Computed values

crystal, space group, method, T_c using a Morel–Anderson pseudopotential μ* of 0.10 [K], T_c using a Morel–Anderson pseudopotential μ* of 0.16 [K]
Cu₃Ag intermetallic, Pmma, r2SCAN, 0.00, 0.00
ScRe₂ intermetallic, P6₃/mmc, PBEsol + spin-orbit coupling, 2.6, 0.83
rock-salt tantalum carbide, -, PBEsol + spin-orbit coupling, 10, 5.9
NiGa₂ intermetallic, I4/mmm, r2SCAN, 0.59, 0.00